Calculations on TaSnPt2Se8 [P2/m] with DFT-LDA (remark: doubtful: it includes the strain energy of another functional's geometry) yield a heat of formation of -0.39 eV/atom. Calculations on NbV3Si3Ge [Pm] with PET-OMat-S (machine-learned potential) yield a mean atomic volume of 14.4 Å^3/atom.